Simulation summary

compound	space group	case	theory	calculated energy band gap [eV]	lab value
hexagonal CdS	P6₃mc	fixed CdSe cell	HSE06@PBE	1.61	unstrained CdS (wurtzite, P63mc): band gap 2.42 eV (at Γ)